At the HSE06+D3(BJ) level, I substituting for S in IrSF in R3m (1 in 16) shows a calculated widest band gap in the vicinity of the Fermi level of 1.596 eV, a calculated E<sub>LUMO</sub> − E<sub>HOMO</sub> of 0.000 eV, a total spin moment per cell of 1 μB and a largest local magnetic moment (spin contribution) of 0.192 μB.

According to r2SCAN meta-GGA, neutral v<sub>S</sub> in rhombohedral Sn<sub>2</sub>CuSeS<sub>3</sub> in R-3m (28-atom simulation cell) has a mean density of states in a window of roughly ±0.4 eV centred on E<sub>F</sub> of 0.253 states/eV per atom.

At the HISS level, neutral Hf<sub>Y</sub> (site 1 of 2) in monoclinic HfY<sub>2</sub>CaP<sub>4</sub> in P2/m (32-atom simulation cell) shows a mean density of states in a window of roughly ±0.4 eV centred on E<sub>F</sub> of 0.090 states/eV per atom.

At the r²SCAN+SOC level, Hf2WAl3 in R-3m shows an atomic volume of 17 Å³ per atom.